compound, case, functional, ²⁷Al quadrupolar coupling constant [MHz], net spin within the atom's Voronoi cell [electrons]
AlN, "Be_{Al}–Si_{Al}, charge +1, spin 1/2, about Cs symmetry, nucleus: Al with 4 N at 1.87 to 1.90 Å, 1.89 Å from the atom with the most spin, mean of 2 alike", DD-PBE0 on HSE06 geometries, 4.92, -0.002